First-principles data

Calculations on a neutral Hf vacancy in HfZr3Sb2P2 [P3m1] (32-atom cell, from the pure elements) with PBEsol yield a defect formation energy of 3.59 eV. With PBEsol, we obtain for an Au_Mg[0] center (site 1 of 2) in orthorhombic Mg2Au [Pnma, No. 62] (gold-rich, 24 atoms/cell) a defect formation energy of -0.93 eV.